Task: estimate the r2SCAN on HSE06 geometries result for a nitrogen–titanium defect pair (N_i–Ti_Hf) in monoclinic hafnium(IV) oxide (P21/c) (charge 0, spin 1/2, about C1 symmetry, nucleus: O with 1 Ti at 2.04 Å and 2 Hf at 2.04 Å, 2.61 Å from the atom with the most spin) (remark: this charge is never the stable one).
Answer: Voronoi atomic spin population ρ 0.025 electrons

Q: What does DD-PBE0 on HSE06 geometries give for platinum substituting for gallium (Pt_Ga) in wurtzite gallium mononitride (charge +1, spin 1, about Cs symmetry, nucleus: Ga with 4 N at 1.93 to 1.96 Å, 3.18 Å from the atom with the most spin, mean of 2 alike) (remark: the ground state is unsure)?
A: The ⁶⁹Ga quadrupole coupling constant is 9.92 MHz and the Voronoi atomic spin population ρ is 0.009 electrons.

Q: What does TASK on r2SCAN geometries give for InGaZnO4 (R3m) with La on 11.1% of the In sites (1.4×10²¹ cm⁻³) (crystal with Ga and Zn in separate layers, periodic array of neutral dopants, at the undoped r2SCAN lattice, no spin-orbit coupling) (remark: not checked against measurements)?
A: The host-band free-carrier count per dopant is 0.00.

Q: What does r2SCAN ΔSCF on r2SCAN+rVV10 geometries give for a C atom (in C4H12NSi; bonded to 3 H and Si, and to Ta of the surface) of reacted SiMe2(NMe2)2 (split into C4H12NSi (on Ta) and C2H6N (on Ta)) on bare θ-TaN(0001), ending in Ta (at a coverage of 1.12/nm²) (remark: not checked against measurements; the surface is metastable, as it has a lower form; other products may be lower)?
A: The EB(C 1s) + Φ(adsorbate-free surface) − EB(C 1s, C bonded to 3 H and Si in SiMe2(NMe2)2 gas) is -0.67 eV, the initial-state part of the C 1s shift (relative to C bonded to 3 H and Si in gaseous SiMe2(NMe2)2, after adding the adsorbate-free surface's work function) is 2.23 eV and the final-state (screening) part of the C 1s shift (relative to C bonded to 3 H and Si in gaseous SiMe2(NMe2)2, after adding the adsorbate-free surface's work function) is -2.90 eV.

Task: estimate the HSE result for interstitial zinc (Zn_i) in ordered Ga0.75Al0.25P (P-43m) (ordered alloy).
Answer: d_min(Zn–P), q = +2 2.39 Å

Q: What does r²SCAN give for oxygen on a lattice site (O_C) in carbon (C) (Fd-3m) (total magnetization (μB): 1 for q = -1, 0 for q = -2) (remark: one charge would lose its carrier to a band)?
A: The mass-weighted structural difference ΔQ = (Σ mi ΔR_i²)^½ between charge states -1 and -2 is 0.32 amu^½ Å and the maximum ionic displacement between the -1 and -2 charge states is 0.06 Å.

Task: estimate the DD-PBE0 on r2SCAN geometries result for an Ti atom dissolved interstitially in amorphous HfSiO4 (charge state q = 0, lowest-energy site per supercell, averaged over supercells) (remark: not checked against measurements; a learned potential made the glass).
Answer: solution energy relative to an isolated Ti atom -3.66 eV

Q: What does DD-PBE0 on HSE06 geometries give for B on N's site in BN (F-43m) (charge +3, spin 1/2, about C1 symmetry, nucleus: B with 3 N at 1.48 to 1.60 Å and 1 B at 1.67 Å, 1.67 Å from the atom with the most spin) (remark: this charge is never the stable one; the sign means little, as η is near 1)?
A: The e²qQ/h for ¹¹B is 1.73 MHz.

Q: What does ωB97M-V/C-PCM//B3LYP-D4 give for the aqueous cleavage of the Si-B bond of SiF3-BH3⁻ (a cluster model of boron-doped silicon) by HF2⁻ (3 further explicit waters, etchant at 1 mol/L, associative path) (remark: this method missed its lab check; continuum solvation is poor at so high a charge)?
A: The free energy of the pre-reaction complex with respect to the isolated reactants at 25 °C is 40.8 kJ/mol, the Gibbs energy of activation for TS1 measured from the separated reactants (Si-F formation and H transfer, 25 °C) is 74.6 kJ/mol, the free-energy difference at 25 °C (first intermediate, an adduct, minus separated reactants) is 73.0 kJ/mol, the Gibbs energy ΔG of transition state 2 (transfer of hydrogen) relative to the infinitely separated reactants at 25 °C is 117.7 kJ/mol, the ΔG(IM2) relative to isolated reactants (adduct, T = 25 °C) is 21.6 kJ/mol and the Gibbs free energy change from the isolated reactants to transition state 3 (silicon–boron bond scission) at 25 °C is 52.5 kJ/mol.

Task: estimate the HSE06 on r2SCAN+rVV10 geometries result for 2H-MoTe2 (P63/mmc) with Re on 12.5% of the Mo sites (1.6×10²¹ cm⁻³) (bulk layered crystal, periodic array of neutral dopants, at the undoped r2SCAN+rVV10 lattice, site symmetry mm2, no spin-orbit coupling) (remark: not checked against measurements; another form is close in energy, and other methods may prefer it).
Answer: calculated ⟨E⟩ − Ev of the majority-spin impurity band in the bandgap 0.41 eV, calculated E_bottom(in-gap impurity band, majority spin) − EV 0.16 eV, calculated upper edge of the majority-spin impurity band in the gap, measured from the valence band maximum 0.49 eV, fractional occupancy f of the majority-spin impurity band within the gap 100 %, Re character of the majority-spin in-gap impurity band 27 % and combined contribution of the sites adjacent to the Re dopant to the spin-majority defect band in the gap 16 %

Q: What does rev-vdW-DF2 give for the reaction Al(dmap)Cl2* → AlCl2* + dmap* on Al/Cu-terminated θ-CuAl2(101) (dmap: 1-dimethylamino-2-propoxide) (remark: this method puts whole depositions too far uphill)?
A: The reaction energy with each species adsorbed separately is 0.58 eV.

Q: What does PBE0-D3(BJ)//ωB97X-D3(BJ) give for an intermediate species formed as IrCl3 and N2H4 undergo gas-phase protonolysis to Ir(NH2NH)Cl2 and HCl (triplet, whose only reacting bonds are the old H-N and the new Ir-N) (remark: not checked against measurements; strong spin-orbit coupling is left out)?
A: The relative enthalpy at 298 K (vs. separated reactants) is -73.9 kJ/mol.

Task: estimate the harmonic transition-state theory on RPBE//rev-vdW-DF2 result for the reaction Pt(CH3)3(Cp)* → Pt(CH3)3* + (Cp)* on Si-terminated PtSi(011) (axes b < a < c) precovered with 2.5 H per nm² (simulation cell of 1.58 nm² in the surface plane) (remark: the path may rise further; only an estimate, as no saddle converged; may be too fast, as any rise to the separated fragments isn't counted; the reactant is unbound in this method, so this means little).
Answer: decadic logarithm of the forward rate coefficient in s⁻¹ at 200 °C 9.2, decadic logarithm of the forward rate coefficient in s⁻¹ at 300 °C 9.8 and decadic logarithm of the forward rate coefficient in s⁻¹ at 400 °C 10.2

Q: What does rev-vdW-DF2 give for an ordered monolayer of the phosphonic acid C12H27O3P (R-PO(OH)2 → RPO3* + H2, R = dodecyl) on clean Al(111) single-crystal surface (remark: not checked against measurements; a thicker slab binds a little more weakly; a small difference, which magnifies errors; at one density or more, the molecules pull a cation off the surface, and may etch it)?
A: The ΔE_rxn per additional molecule for a coverage change from 4.15 to 4.84 nm⁻² (exothermic if negative) is -8.9 eV.

Task: estimate the LAK on r2SCAN geometries result for an O atom (bonded to 3 In and 1 Ga; 3.12 Å from the defect) at an O vacancy with one H 2.5 Å away (charge -1; as H on metal; the missing O was bonded to 3 In and 1 Zn; the metals nearest to the vacant site are In at 1.6 Å, In at 1.8 Å, Zn at 2.7 Å, In at 2.7 Å and In at 3.3 Å) in amorphous In-Ga-Zn oxide (In:Ga:Zn = 5:1:3) (remark: such values missed their lab check; a learned potential made the glass; metals trap two of the electrons, and in HSE06 such forms are almost never as stable as charge +1).
Answer: NQCC C_Q for ¹⁷O -1.65 MHz

Q: What does r2SCAN+rVV10 give for the band of the O-H stretch of OH bonded to Hf and Si (one mode per cell) at the reacting site after the step O-HfBr3* + H2O → O-HfBr2(OH)* + HBr (earlier: HfBr4 binds at O-H and loses Br as HBr) on α-cristobalite SiO2(101) with 4.9 single silanols per nm² (1.6 nm² cell) (remark: not checked against measurements; the product may have lower forms)?
A: The IR intensity per cell with the field normal to the surface is 8.7 km/mol.

Task: estimate the r2SCAN+rVV10 result for an NbOI2-type monolayer of NbOCl2 (at -2% strain along the metal-oxygen chain axis with the other axis held, relaxed from a polar start) (remark: not checked against measurements; it has no polar well).
Answer: unit-cell length along the metal–oxygen chain direction 3.788 Å, lattice constant along the halogen-bridged axis 6.680 Å, distance between the top and bottom atomic planes 3.91 Å, ΔdM–M, long minus short metal–metal distance across the halogen bridges 0.833 Å, 2D stress along the metal–O chain axis (sign convention: tension > 0) -2.75 N/m and 2D stress along the halogen-bridged axis (sign convention: tension > 0) -0.07 N/m

Task: estimate the optB88-vdW//rev-vdW-DF2 result for the dissociation of adsorbed HN(CH3)2 into adsorbed CH3NHCH2 and H on the Co/Si-terminated CoSi2(110) surface (remark: not checked against measurements).
Answer: reaction energy with each species adsorbed separately -0.04 eV

Q: What does ωB97M-V/SMD//B3LYP-D4 give for the rupture of the Si–Cl bond of the post-halogen-etch silicon model cluster Si(SiH3)3–Cl by NH3(aq) (3 added explicit waters, c(etchant) = 1 mol/L, along the associative path) (remark: this method missed its lab check; the change with temperature is unreliable; rough, as its top isn't a saddle)?
A: The Gibbs energy of activation at 80 °C taken as the largest increase from the reactants or any preceding minimum is 50.5 kJ/mol and the log10(k_Eyring/s⁻¹) per bond at 80 °C with 1 mol/L etchant is 5.4.

Task: estimate the HSE result for an N vacancy near the interface of SiO2 on the polar faces of GaN (0.7 Å into the GaN from interface 2, the N face, (000-1), of GaN against SiO2, total charge +1, reaction: among the atoms of the N vacancy + H2, a step that breaks Ga-H and Si-H and forms Ga-H and Si-H) (remark: one path at one site in one model; a more direct path may be much lower; not checked against measurements).
Answer: barrier for the forward reaction 0.94 eV

Q: What does r2SCAN+rVV10 give for a shorted capacitor of wurtzite Ga0.67Sc0.33N (0001) between C-ended TiC(111) electrodes (8 cation planes thick, ordered alloy with zigzag chains of the rarer cation, rock-salt TiC strained to fit the film, single domain, planes counted from the interface that the polarization points away from) (remark: not checked against measurements; the electrode is strained by up to 6.3%; an electrode reconstructed; an interface reacted)?
A: The DOS at the Fermi level in cation layer 1 is 0.031 per eV per cation, the DOS at the Fermi level in cation layer 2 is 0.0022 per eV per cation, the DOS at the Fermi level in cation layer 3 is 0.00026 per eV per cation, the DOS at the Fermi level in cation layer 4 is 5.2e-05 per eV per cation, the DOS at the Fermi level in cation layer 5 is 8.4e-05 per eV per cation and the DOS at the Fermi level in cation layer 6 is 0.00046 per eV per cation.

Q: What does r²SCAN give for a Ga atom (bonded to 4 O; 3.19 Å from the defect) at interstitial H (charge -1; as H on metal; nearest metals Ga at 1.6 Å, Zn at 1.7 Å, Zn at 2.7 Å, Ga at 2.7 Å and Ga at 3.2 Å) in amorphous ternary oxide containing gallium and zinc in a mole ratio of 1 to 1 (remark: such values missed their lab check; a learned potential made the glass; usually not the lowest form at this charge; includes a lasting rearrangement of the glass)?
A: The quadrupole interaction constant C_Q of the ⁷¹Ga nucleus is 13.9 MHz and the quadrupolar asymmetry parameter ηQ is 0.62.

Task: estimate the HSE result for an Al dangling bond (backed by three N) with added OH near the interface of Si3N4 on the polar faces of Al0.25Ga0.75N (Al0.25Ga0.75N side of interface 1 with Si3N4 (Al0.25Ga0.75N(0001), metal polarity), distance 0.7 Å) (remark: one site in one model; its depth differs with its charge).
Answer: net magnetic moment (spin only) in charge state 0 0.00 μB

Q: What does HSE give for interstitial palladium (Pd_i) in antimonselite (diantimony triselenide) (remark: a lower state may be missing; a charge may not be stable; a further charge may be stable; this method missed its lab check)?
A: The highest stable charge q is 4 e.

Q: What does r²SCAN give for an O atom (bonded to 1 In, 1 Ga and 2 Zn; 3.05 Å from the defect) at an O vacancy holding two H (charge +2; as one H on metal and a hydroxyl; the missing O was bonded to 3 In and 1 Zn; nearest metals In at 2.2 Å, In at 2.4 Å, Zn at 2.5 Å, In at 3.1 Å and In at 3.2 Å) in amorphous In-Ga-Zn oxide (In:Ga:Zn = 1:3:6) (remark: not checked against measurements; a learned potential made the glass; without the cell's charged background, about 0.2 eV higher per unit of positive charge; with the core hole its sign may differ)?
A: The initial-state O 1s core-level binding energy shift relative to the O average in the defect-free film is 0.23 eV and the change in the atom's initial-state O 1s binding energy on introducing the defect is 0.19 eV.

Task: estimate the ωB97X-D3(BJ) result for gaseous TeMePh⁺ (doublet, cation of: methyl(phenyl)tellurium).
Answer: shortest central atom–ligand distance d(Te–C) 2.032 Å, largest Te–C separation between centre and ligand 2.097 Å and θ_C-Te-C 100 deg

Task: estimate the r²SCAN result for a Ga atom (neighbours O at 1.85, 1.93, 1.95 and 2.05 Å; H at 1.65 Å; nearest metal Ga at 2.85 Å; 1.65 Å from the defect) at an O vacancy with two H 4.0 and 5.8 Å away (charge +2; as one H on metal and a hydroxyl; the missing O was bonded to 3 Ga; the metals nearest to the vacant site are Ga at 2.1 Å, Ga at 2.2 Å, Ga at 2.6 Å, Ga at 2.8 Å and Ga at 3.0 Å) in amorphous ternary oxide containing indium and gallium in a mole ratio of 1 to 5 (remark: not checked against measurements; a learned potential made the glass; includes a lasting rearrangement of the glass; without the cell's charged background, about 0.2 eV higher per unit of positive charge; with the core hole its sign may differ).
Answer: initial-state Ga 1s core-level binding energy shift relative to the Ga average in the defect-free film 0.24 eV and change in the atom's initial-state Ga 1s binding energy on introducing the defect -0.24 eV

Task: estimate the PBEsol ΔSCF on HSE06 geometries result for a Si atom (bonded to 4 O at 1.59 to 1.62 Å; 3.5 Å from the defect's centre; 1.7 Å into the amorphous SiO2 from the SiO2/Hf0.5Zr0.5O2 interface nearest the channel's lower face) at an O vacancy (charge +2; 0.9 Å into the amorphous Hf0.5Zr0.5O2 from the SiO2/Hf0.5Zr0.5O2 interface nearest the channel's lower face) in a stack of Hf0.5Zr0.5O2/SiO2 bilayer on (001) silicon (remark: atoms' shifts narrowly missed their lab check; one small model of the interface; includes a wider rearrangement of the stack; atoms move off their sites; the frozen core made Si's shifts 12% too large in test molecules).
Answer: defect-induced shift in the Si 2p binding energy of the same atom -0.17 eV, Si 2p chemical shift due to initial-state effects, relative to the same atom in the defect-free system -0.31 eV and Si 2p ΔBE, final-state part (with defect minus without, same atom) 0.14 eV

Q: What does optB88-vdW//rev-vdW-DF2 give for H adatom on Ir(111) already carrying 6.2 CN species/nm² (simulation cell of 1.61 nm² in the surface plane) (remark: the same calculation in rev-vdW-DF2 missed its lab check on clean surfaces; the search may have missed a lower arrangement of the layer)?
A: The E_form (ref. H2(g)) is -0.28 eV.

Task: estimate the rev-vdW-DF2 result for CH2CH_ads → CH2C_ads + H_ads on aluminum-terminated Ni2Al3(10-11).
Answer: transition-state C–H bond length for the bond being broken 1.74 Å, modulus of the imaginary harmonic frequency of the transition structure on a rigid slab 849 cm^-1, q_Bader(ads) at the TS -2.48 e and E_ZPE(TS) − E_ZPE(IS) -0.11 eV

Q: What does r²SCAN give for the (11-22) surface plane of aluminium nitride (AlN) (P63mc) (wurtzite structure, 18.4 Å slab, relaxed in the 1×1 cell, a corrugated cut whose sides interlock by 0.31 Å, with Al outermost on one side and N on the other, on the side cut with Al outermost, for the Al atom 0.93 Å below the outermost atom) (remark: may depend on the slab's thickness)?
A: The out-of-plane displacement Δz from the bulk site (positive outward) is 0.07 Å, the in-plane displacement from the bulk position is 0.15 Å, the q_Bader is 2.03 e, the shortest aluminum-nitrogen distance is 1.833 Å and the magnetic moment on the atom is 0.04 μB.

Q: What does HSE give for Ta on Hf's site next to a vacancy of Hf in HfZrO4 (Pc) (an ordered alloy, in its lowest form at each charge) (remark: not checked against measurements)?
A: The lowest diagonal component of the elastic dipole tensor in its principal axes, for charge state -1 and a Fermi level at the valence band edge (positive if it swells the crystal) is -7.1 eV, the intermediate principal value of the force dipole tensor (elastic dipole, positive for dilation of the crystal) in the -1 charge state, EF at the valence band top is 0.7 eV and the maximum principal elastic dipole, charge -1, EF − E_VBM = 0 (positive for expansion) is 7.2 eV.